Compound; Symmetry; Case; Functional; Remark; Result; lab value
Tm₄GaS₂; #63; -; DFT-r2SCAN; -; energy of formation -1.5 eV/atom; -
Sc₂Zr₂O₇; #227; (1 1 0) facet; DFT-r2SCAN; perhaps lowered by a distortion; surface energy 0.8 J/m2; -
HfPtAu; #129; (1 1 0) facet; DFT-r2SCAN; -; work function 4.6 eV; -
SrDy₂O₄; #62; -; r²SCAN0; -; "electronic permittivity 3.58; lowest optical vibration at Γ 60 cm⁻¹; highest vibration at Γ, with the longitudinal shift 645 cm⁻¹"; -
kagome iron monogermanide; -; (101̄3) facet; DFT-r2SCAN; -; work function 4.7 eV; -
C40 TaSi2; P6422; (10-12) surface; r²SCAN+rVV10; -; work function 4.9 eV; TaSi2 (P6222): work function = 4.71 eV (298 K)
MgHg2Cd2Te5; I-4m2; -; an optimally tuned hybrid (PBE-based); -; "tuned share of exact exchange at short range 30.4 %; spread of the Wannier function that it's tuned on 3.72 Å²"; -
La₆WO₁₂; #148; -; DFT-HSE06; -; "lattice thermal conductivity along a at 300 K by the Boltzmann equation in HSE06 2.82 W/(m K); lattice thermal conductivity along b at 300 K by the Boltzmann equation in HSE06 2.82 W/(m K); lattice thermal conductivity along c at 300 K by the Boltzmann equation in HSE06 3.35 W/(m K); free path beyond which half of the heat is carried at 300 K by the Boltzmann equation in HSE06 24.1 nm; mean lattice thermal conductivity with one isotope of each element at 300 K by the Boltzmann equation in HSE06 3.00 W/(m K); share of the heat-carrying phonons' scattering that is by four-phonon collisions at 300 K by the Boltzmann equation in HSE06 7.0 %"; -
Mg₂Sn₃O₈; #212; -; G0W0@r²SCAN, with spin-orbit coupling where it matters, at 300 K; -; density-of-states mass of the holes by G0W0 12.71 mₑ; -
Zr₃FeCo₈; #160; -; DFT-PBEsol; -; "mean spin polarisation of a current that phonons alone scatter 62 %; largest spin polarisation along any direction of a current that phonons alone scatter 75 %; size of the mean spin polarisation of a current that phonons alone scatter 62 %; phonon-limited resistivity at 300 K along the best direction 63.28 μΩ cm"; -
ScTi₂N₂; #71; -; phonons alone in PBEsol, at 300 K; -; mean free path of electrons at 300 K 6.5 nm; -
ZnBeSe2; I-42d; -; DFT-r2SCAN; -; "lattice thermal conductivity in its best direction at 300 K by the Boltzmann equation in r2SCAN 18.07 W/(m K); rise in the lattice thermal conductivity in r2SCAN at 300 K with one isotope of each element 7.1 %"; -